| formula | space group | system | method | remark | result |
|---|---|---|---|---|---|
| m-ZrO2 | - | hafnium–yttrium defect pair (Hf_Zr–Y_Zr) | HSE | - | binding energy Eb (Hf_Zr^0 + Y_Zr^0 -> (Hf_Zr-Y_Zr)^0, energy released on pairing) 0.01 eV; binding energy Eb (Hf_Zr^0 + Y_Zr^-1 -> (Hf_Zr-Y_Zr)^-1, energy released on pairing) 0.01 eV |
| monoclinic Ga2O3 | - | beryllium–carbon defect pair (Be_Ga–C_O) | HSE | - | binding energy Eb (Be_Ga^-1 + C_O^+4 -> (Be_Ga-C_O)^+3, energy released on pairing) 2.31 eV; binding energy Eb (Be_Ga^-1 + C_O^0 -> (Be_Ga-C_O)^-1, energy released on pairing) -0.77 eV; binding energy Eb (Be_Ga^-1 + C_O^-1 -> (Be_Ga-C_O)^-2, energy released on pairing) -1.22 eV |
| HfZrO4 | No. 7 | gallium–hydrogen defect pair (Ga_Hf–H_i), ordered alloy phase | r²SCAN | - | binding energy Eb (Ga_Hf^0 + H_i^+1 -> (Ga_Hf-H_i)^+1, energy released on pairing) 0.27 eV; binding energy Eb (Ga_Hf^-1 + H_i^+1 -> (Ga_Hf-H_i)^0, energy released on pairing) 0.56 eV; binding energy Eb (Ga_Hf^-1 + H_i^-1 -> (Ga_Hf-H_i)^-2, energy released on pairing) 0.01 eV |
| monoclinic HfO2 | - | aluminum–fluorine defect pair (Al_Hf–F_O) | HSE | - | binding energy Eb (EF at midgap, energy released on pairing) 0.68 eV; binding energy Eb (EF at the CBM, energy released on pairing) 0.48 eV; binding energy Eb (neutral defects, energy released on pairing) 5.36 eV |
| low quartz (SiO2) | - | carbon–zirconium defect pair (C_Si–Zr_Si) | HSE | C_Si–Zr_Si(-2) has rearranged away from the named sites; the host may rearrange around C_Si–Zr_Si(-2); some electrons of C_Si(-2) may be the host's own; the host may rearrange around C_Si(-2) | binding energy Eb (C_Si^-2 + Zr_Si^0 -> (C_Si-Zr_Si)^-2, energy released on pairing) 2.70 eV |
| cubic Sc2O3 | Ia-3 | N on O's site next to Zr on Sc's site | HSE | N_O–Zr_Sc(+5) has rearranged away from the named sites; N_O–Zr_Sc(+5) may not be converged | binding energy Eb (Fermi level at the host's own trapped hole's level, energy released on pairing) -1.20 eV |
| zincite (ZnO) | - | silver–magnesium defect pair (Ag_Zn–Mg_Zn) | r²SCAN | - | binding energy Eb (Ag_Zn^+1 + Mg_Zn^0 -> (Ag_Zn-Mg_Zn)^+1, energy released on pairing) -0.03 eV; binding energy Eb (Ag_Zn^0 + Mg_Zn^0 -> (Ag_Zn-Mg_Zn)^0, energy released on pairing) 0.01 eV; binding energy Eb (Ag_Zn^-1 + Mg_Zn^0 -> (Ag_Zn-Mg_Zn)^-1, energy released on pairing) 0.02 eV |
| corundum (Al2O3) | - | carbon–vacancy defect pair (C_Al–V_O) | HSE | C_Al–v_O can rearrange into a lower defect | binding energy Eb (C_Al^+1 + V_O^0 -> (C_Al-V_O)^+1, energy released on pairing) 1.88 eV |
| diamond cubic Si | Fd-3m | P on Si's site next to Zn on Si's site | HSE | - | binding energy Eb (EF at the VBM, energy released on pairing) 0.75 eV; binding energy Eb (EF at midgap, energy released on pairing) 1.31 eV; binding energy Eb (EF at the CBM, energy released on pairing) 1.37 eV; binding energy Eb (neutral defects, energy released on pairing) 1.89 eV |
| zinc-blende SiGe | - | arsenic–antimony defect pair (As_Si–Sb_Si), ordered alloy phase | HSE | - | binding energy Eb (EF at the VBM, energy released on pairing) -0.29 eV; binding energy Eb (EF at midgap, energy released on pairing) -0.29 eV; binding energy Eb (EF at the CBM, energy released on pairing) -0.11 eV; binding energy Eb (neutral defects, energy released on pairing) -0.11 eV |
| anatase TiO2 | I41/amd | Nb on Ti's site next to a vacancy of O | HSE | - | binding energy Eb (Fermi level at the host's own trapped hole's level, energy released on pairing) -0.45 eV; binding energy Eb (EF at midgap, energy released on pairing) -0.45 eV; binding energy Eb (EF at the CBM, energy released on pairing) -0.45 eV; binding energy Eb (neutral defects, energy released on pairing) -0.45 eV |
| 3C-SiC | F-43m | B on Si's site next to N on C's site | HSE | - | binding energy Eb (B_Si^-1 + N_C^+1 -> (B_Si-N_C)^0, energy released on pairing) 0.87 eV |